Computed values

Au4RhSc in C2/m by PBEsol → bulk modulus 173 GPa
AlMoRh2 in P4/mmm by PET-MAD-S 1.6 (machine-learned potential) → bulk modulus 206 GPa
ordered Cd0.25Hg0.5Zn0.25Te in P-4m2 by PBEsol → bulk modulus 43 GPa
Al5Ti2W in Pmm2 by MACE-MPA-0 (machine-learned potential) → bulk modulus 145 GPa
Na2Li2SnO4 in C2/m by MACE-MPA-0 (machine-learned potential) → bulk modulus 61 GPa
Br6CdInV in P312 by PBEsol → bulk modulus 18 GPa
CdHg5Te6 in P31m by Stillinger-Weber (force field) → bulk modulus 42 GPa
MgPb3S4 in R-3m by PET-MAD-S 1.6 (machine-learned potential) → bulk modulus 60 GPa
P2PbRb4 in R-3m by PBEsol → bulk modulus 13 GPa
BaCuGe3 in I4mm by PBEsol → bulk modulus 70 GPa
CaCl3In in Cmcm by MACE-MPA-0 (machine-learned potential) → bulk modulus 16 GPa
C3HfNbTi in Imm2 by PET-OMAD-S (machine-learned potential) → bulk modulus 261 GPa
BiCd3I3 in Pm by r²SCAN → bulk modulus 12 GPa
AsIn4NP2 in P-4m2 by PBEsol → bulk modulus 74 GPa
AlO4W in P2_1/c by PET-OMAD-S (machine-learned potential) → bulk modulus 227 GPa
Li2P2PbSr in P-3m1 by SevenNet-l3i5 (machine-learned potential) → bulk modulus 47 GPa
CuHfP2 in P4/nmm by MACE-MPA-0 (machine-learned potential) → bulk modulus 124 GPa
Pd2NiSn4 in R-3m by MACE-MPA-0 (machine-learned potential) → bulk modulus 84 GPa
HgBiP in R3m by PBEsol → bulk modulus 27 GPa
GaNRuSr2 in P4/mmm by SevenNet-l3i5 (machine-learned potential) → bulk modulus 48 GPa
MgO8P2Sn in C2/m by PBEsol → bulk modulus 83 GPa
Na2SnZrTe4 in P2/m by PBEsol → bulk modulus 32 GPa
Bi2CaMgN6Zn2 in P1 by PET-OMAD-S (machine-learned potential) → bulk modulus 110 GPa
GeKMg3P4Rb in P2 by PET-MAD-S 1.6 (machine-learned potential) → bulk modulus 26 GPa
Ga4Al2BSb7 in R3m by PET-OMAD-S (machine-learned potential) → bulk modulus 53 GPa
NbO4Tl3 in Imm2 by MACE-MPA-0 (machine-learned potential) → bulk modulus 22 GPa
ilmenite-type CaPbO3 in R-3 by LDA → bulk modulus 123 GPa
Al4CuPtRh2 in R-3m by HSE06 → bulk modulus 190 GPa
ordered CdS0.25Se0.5Te0.25 in P-4m2 by PET-OMAD-S (machine-learned potential) → bulk modulus 50 GPa
AlBaCdPt2 in I-4m2 by HSE06 → bulk modulus 82 GPa
TiOsTe in F-43m by PET-OMAD-S (machine-learned potential) → bulk modulus 185 GPa
PbNi2Sn2O7 in I4/mmm by PBEsol (remark: not the ground state) → bulk modulus 160 GPa